Computed values

DFT-r2SCAN predicts that a free-standing 1.6 nm diameter [100] nanowire of TiN (Fm-3m) (90 atoms per repeat, as Ti45N45) has an average relaxation-induced bond strain with respect to the ideal as-cut geometry of -0.5 % and a maximum internuclear distance across the wire of 15.3 Å.
DFT-r2SCAN gives a free-standing 0.45 nm diameter [2-1-10] nanowire of hexagonal Re (P63/mmc, No. 194) (3 atoms per repeat) (remark: magnetic here, unlike the bulk, perhaps spuriously) an average relaxation-induced bond strain with respect to the ideal as-cut geometry of -6.5 % and a maximum internuclear distance across the wire of 2.4 Å.